Calculated properties

We ran r²SCAN on orthorhombic Ti2W2Co2NiPt [Cmmm] (+1% biaxial strain in the (001) plane, other dimensions held) and found that its calculated energy gap is 0.00 eV.